Calculated properties

| compound | space group | system | functional | remark | result |
|---|---|---|---|---|---|
| Al2Ca | Fd-3m, no. 227 | off-stoichiometric, +0.2 at.% Ca | PBEsol + transition-state theory with r2SCAN vibrations | the same calculation in r2SCAN missed its lab check on diffusion in compounds; a lower path may exist | Arrhenius activation energy at 300 °C of the net-transport (not tracer) diffusivity of Al 1.55 eV; log10 of the net-transport (not tracer) diffusivity of Al in cm²/s at 100 °C -23.3; log10 of the net-transport (not tracer) diffusivity of Al in cm²/s at 300 °C -16.0; log10 of the net-transport (not tracer) diffusivity of Al in cm²/s at 400 °C -14.0 |
| Al4Ca | I4/mmm, no. 139 | off-stoichiometric, +0.2 at.% Ca | r2SCAN + transition-state theory with r2SCAN vibrations | this method missed its lab check on diffusion in compounds; a lower path may exist | Arrhenius activation energy at 300 °C of the net-transport (not tracer) diffusivity of Al (in the basal plane) 0.46 eV; log10 of the net-transport (not tracer) diffusivity of Al in cm²/s at 100 °C (in the basal plane) -10.3; log10 of the net-transport (not tracer) diffusivity of Al in cm²/s at 300 °C (in the basal plane) -8.1; log10 of the net-transport (not tracer) diffusivity of Al in cm²/s at 400 °C (in the basal plane) -7.5; prefactor of the net-transport (not tracer) diffusivity of Al (in the basal plane) 8e-05 cm²/s; activation volume of the net-transport (not tracer) diffusivity of Al (in the basal plane) -0.07 atomic volumes |
| ZrAl | Cmcm | stoichiometric crystal | PBEsol + transition-state theory with r2SCAN vibrations | the same calculation in r2SCAN missed its lab check on diffusion in compounds; a lower path may exist | Arrhenius activation energy at 300 °C of the net-transport (not tracer) diffusivity of Al (along a) 2.90 eV; log10 of the net-transport (not tracer) diffusivity of Al in cm²/s at 100 °C (along a) -40.1; log10 of the net-transport (not tracer) diffusivity of Al in cm²/s at 300 °C (along a) -26.4; log10 of the net-transport (not tracer) diffusivity of Al in cm²/s at 400 °C (along a) -22.6 |
| titanium trialuminide | I4/mmm, no. 139 | D0_22 structure, 0.2 at.% excess Ti | RPBE + transition-state theory with r2SCAN vibrations | the same calculation in r2SCAN missed its lab check on diffusion in compounds | Arrhenius activation energy at 300 °C of the net-transport (not tracer) diffusivity of Al (in the basal plane) 2.59 eV; log10 of the net-transport (not tracer) diffusivity of Al in cm²/s at 100 °C (in the basal plane) -36.6; log10 of the net-transport (not tracer) diffusivity of Al in cm²/s at 300 °C (in the basal plane) -24.4; log10 of the net-transport (not tracer) diffusivity of Al in cm²/s at 400 °C (in the basal plane) -21.0 |
| Zr4Al3 | P6/mmm | stoichiometric crystal | RPBE + transition-state theory with r2SCAN vibrations | the same calculation in r2SCAN missed its lab check on diffusion in compounds; leaves out a mechanism that could be faster; a lower path may exist | Arrhenius activation energy at 300 °C of the net-transport (not tracer) diffusivity of Al (along c) 4.97 eV; log10 of the net-transport (not tracer) diffusivity of Al in cm²/s at 100 °C (along c) -65.2; log10 of the net-transport (not tracer) diffusivity of Al in cm²/s at 300 °C (along c) -41.8; log10 of the net-transport (not tracer) diffusivity of Al in cm²/s at 400 °C (along c) -35.3 |
| PdAl | P213, no. 198 | stoichiometric compound | RPBE + transition-state theory with r2SCAN vibrations | the same calculation in r2SCAN missed its lab check on diffusion in compounds | Arrhenius activation energy at 300 °C of the net-transport (not tracer) diffusivity of Al 2.50 eV; log10 of the net-transport (not tracer) diffusivity of Al in cm²/s at 100 °C -34.6; log10 of the net-transport (not tracer) diffusivity of Al in cm²/s at 300 °C -22.8; log10 of the net-transport (not tracer) diffusivity of Al in cm²/s at 400 °C -19.6 |
| HfAl | Cmcm, no. 63 | stoichiometric compound | r2SCAN + transition-state theory with r2SCAN vibrations | this method missed its lab check on diffusion in compounds; a lower path may exist | Arrhenius activation energy at 300 °C of the net-transport (not tracer) diffusivity of Al (along a) 3.59 eV; log10 of the net-transport (not tracer) diffusivity of Al in cm²/s at 100 °C (along a) -49.1; log10 of the net-transport (not tracer) diffusivity of Al in cm²/s at 300 °C (along a) -32.1; log10 of the net-transport (not tracer) diffusivity of Al in cm²/s at 400 °C (along a) -27.4; prefactor of the net-transport (not tracer) diffusivity of Al (along a) 0.3 cm²/s; activation volume of the net-transport (not tracer) diffusivity of Al (along a) 0.16 atomic volumes |
| Al3Ni | Pnma, no. 62 | off-stoichiometric, +0.2 at.% Ni | PBEsol + transition-state theory with r2SCAN vibrations | the same calculation in r2SCAN missed its lab check on diffusion in compounds; leaves out a mechanism that could be faster; a lower path may exist | Arrhenius activation energy at 300 °C of the net-transport (not tracer) diffusivity of Al (along b) 1.86 eV; log10 of the net-transport (not tracer) diffusivity of Al in cm²/s at 100 °C (along b) -27.2; log10 of the net-transport (not tracer) diffusivity of Al in cm²/s at 300 °C (along b) -18.4; log10 of the net-transport (not tracer) diffusivity of Al in cm²/s at 400 °C (along b) -16.0 |
| Al8Mo3 | C2/m, no. 12 | exact stoichiometry, axes chosen so that β = 101° | RPBE + transition-state theory with r2SCAN vibrations | the same calculation in r2SCAN missed its lab check on diffusion in compounds; a lower path may exist | Arrhenius activation energy at 300 °C of the net-transport (not tracer) diffusivity of Al (along a) 2.94 eV; log10 of the net-transport (not tracer) diffusivity of Al in cm²/s at 100 °C (along a) -40.5; log10 of the net-transport (not tracer) diffusivity of Al in cm²/s at 300 °C (along a) -26.6; log10 of the net-transport (not tracer) diffusivity of Al in cm²/s at 400 °C (along a) -22.8 |
| Al2Ti | Cmmm, no. 65 | stoichiometric, a < b | r2SCAN + transition-state theory with r2SCAN vibrations | this method missed its lab check on diffusion in compounds; a lower path may exist | Arrhenius activation energy at 300 °C of the net-transport (not tracer) diffusivity of Al (along a) 2.92 eV; log10 of the net-transport (not tracer) diffusivity of Al in cm²/s at 100 °C (along a) -40.9; log10 of the net-transport (not tracer) diffusivity of Al in cm²/s at 300 °C (along a) -27.1; log10 of the net-transport (not tracer) diffusivity of Al in cm²/s at 400 °C (along a) -23.3; prefactor of the net-transport (not tracer) diffusivity of Al (along a) 0.03 cm²/s; activation volume of the net-transport (not tracer) diffusivity of Al (along a) 0.90 atomic volumes |
| zirconium trialuminide | Pm-3m, no. 221 | stoichiometric compound | RPBE + transition-state theory with r2SCAN vibrations | the same calculation in r2SCAN missed its lab check on diffusion in compounds; a lower path may exist | Arrhenius activation energy at 300 °C of the net-transport (not tracer) diffusivity of Al 1.42 eV; log10 of the net-transport (not tracer) diffusivity of Al in cm²/s at 100 °C -21.4; log10 of the net-transport (not tracer) diffusivity of Al in cm²/s at 300 °C -14.7; log10 of the net-transport (not tracer) diffusivity of Al in cm²/s at 400 °C -12.8 |
| Al5W | P6322, no. 182 | stoichiometric compound | PBEsol + transition-state theory with r2SCAN vibrations | the same calculation in r2SCAN missed its lab check on diffusion in compounds; a lower path may exist | Arrhenius activation energy at 300 °C of the net-transport (not tracer) diffusivity of Al (in the basal plane) 2.00 eV; log10 of the net-transport (not tracer) diffusivity of Al in cm²/s at 100 °C (in the basal plane) -28.4; log10 of the net-transport (not tracer) diffusivity of Al in cm²/s at 300 °C (in the basal plane) -19.0; log10 of the net-transport (not tracer) diffusivity of Al in cm²/s at 400 °C (in the basal plane) -16.3 |
| copper dialuminide | I4/mcm, no. 140 | stoichiometric compound | PBEsol + transition-state theory with r2SCAN vibrations | the same calculation in r2SCAN missed its lab check on diffusion in compounds; a lower path may exist | Arrhenius activation energy at 300 °C of the net-transport (not tracer) diffusivity of Al (in the basal plane) 1.89 eV; log10 of the net-transport (not tracer) diffusivity of Al in cm²/s at 100 °C (in the basal plane) -27.1; log10 of the net-transport (not tracer) diffusivity of Al in cm²/s at 300 °C (in the basal plane) -18.2; log10 of the net-transport (not tracer) diffusivity of Al in cm²/s at 400 °C (in the basal plane) -15.7 |
| Al3V | I4/mmm | 0.2 at.% excess V, D022 structure | RPBE + transition-state theory with r2SCAN vibrations | the same calculation in r2SCAN missed its lab check on diffusion in compounds; a lower path may exist | Arrhenius activation energy at 300 °C of the net-transport (not tracer) diffusivity of Al (along c) 2.41 eV; log10 of the net-transport (not tracer) diffusivity of Al in cm²/s at 100 °C (along c) -33.9; log10 of the net-transport (not tracer) diffusivity of Al in cm²/s at 300 °C (along c) -22.6; log10 of the net-transport (not tracer) diffusivity of Al in cm²/s at 400 °C (along c) -19.5 |
| Ni2Al3 | P-3m1, no. 164 | off-stoichiometric, +0.2 at.% Ni | r2SCAN + transition-state theory with r2SCAN vibrations | this method missed its lab check on diffusion in compounds; leaves out a mechanism that could be faster; a lower path may exist | Arrhenius activation energy at 300 °C of the net-transport (not tracer) diffusivity of Al (along c) 3.68 eV; log10 of the net-transport (not tracer) diffusivity of Al in cm²/s at 100 °C (along c) -51.6; log10 of the net-transport (not tracer) diffusivity of Al in cm²/s at 300 °C (along c) -34.2; log10 of the net-transport (not tracer) diffusivity of Al in cm²/s at 400 °C (along c) -29.4; prefactor of the net-transport (not tracer) diffusivity of Al (along c) 0.01 cm²/s; activation volume of the net-transport (not tracer) diffusivity of Al (along c) 1.35 atomic volumes |
| Cu3Al | Pmmn | 0.2 at.% excess Al, with the a axis shorter than b | RPBE + transition-state theory with r2SCAN vibrations | the same calculation in r2SCAN missed its lab check on diffusion in compounds; leaves out a mechanism that could be faster; a lower path may exist | Arrhenius activation energy at 300 °C of the net-transport (not tracer) diffusivity of Al (along c) 1.57 eV; log10 of the net-transport (not tracer) diffusivity of Al in cm²/s at 100 °C (along c) -24.7; log10 of the net-transport (not tracer) diffusivity of Al in cm²/s at 300 °C (along c) -17.6; log10 of the net-transport (not tracer) diffusivity of Al in cm²/s at 400 °C (along c) -15.5 |
| ScAl | Pm-3m, no. 221 | stoichiometric compound | RPBE + transition-state theory with r2SCAN vibrations | the same calculation in r2SCAN missed its lab check on diffusion in compounds; a lower path may exist | Arrhenius activation energy at 300 °C of the net-transport (not tracer) diffusivity of Al 2.55 eV; log10 of the net-transport (not tracer) diffusivity of Al in cm²/s at 100 °C -33.9; log10 of the net-transport (not tracer) diffusivity of Al in cm²/s at 300 °C -22.0; log10 of the net-transport (not tracer) diffusivity of Al in cm²/s at 400 °C -18.6 |
| Ni5Al3 | Cmmm | stoichiometric crystal, with the a axis shorter than b | PBEsol + transition-state theory with r2SCAN vibrations | the same calculation in r2SCAN missed its lab check on diffusion in compounds; a lower path may exist | Arrhenius activation energy at 300 °C of the net-transport (not tracer) diffusivity of Al (along c) 2.88 eV; log10 of the net-transport (not tracer) diffusivity of Al in cm²/s at 100 °C (along c) -40.0; log10 of the net-transport (not tracer) diffusivity of Al in cm²/s at 300 °C (along c) -26.4; log10 of the net-transport (not tracer) diffusivity of Al in cm²/s at 400 °C (along c) -22.6 |
| Re2Al | I4/mmm | stoichiometric crystal | r2SCAN + transition-state theory with r2SCAN vibrations | this method missed its lab check on diffusion in compounds; a lower path may exist | Arrhenius activation energy at 300 °C of the net-transport (not tracer) diffusivity of Al (along c) 7.50 eV; log10 of the net-transport (not tracer) diffusivity of Al in cm²/s at 100 °C (along c) -99.1; log10 of the net-transport (not tracer) diffusivity of Al in cm²/s at 300 °C (along c) -63.7; log10 of the net-transport (not tracer) diffusivity of Al in cm²/s at 400 °C (along c) -53.9; prefactor of the net-transport (not tracer) diffusivity of Al (along c) 200 cm²/s; activation volume of the net-transport (not tracer) diffusivity of Al (along c) 0.89 atomic volumes |
| Mo3Al | Pm-3n, no. 223 | stoichiometric compound | r2SCAN + transition-state theory with r2SCAN vibrations | this method missed its lab check on diffusion in compounds; a lower path may exist | Arrhenius activation energy at 300 °C of the net-transport (not tracer) diffusivity of Al 7.21 eV; log10 of the net-transport (not tracer) diffusivity of Al in cm²/s at 100 °C -94.6; log10 of the net-transport (not tracer) diffusivity of Al in cm²/s at 300 °C -60.7; log10 of the net-transport (not tracer) diffusivity of Al in cm²/s at 400 °C -51.3; prefactor of the net-transport (not tracer) diffusivity of Al 500 cm²/s; activation volume of the net-transport (not tracer) diffusivity of Al 0.93 atomic volumes |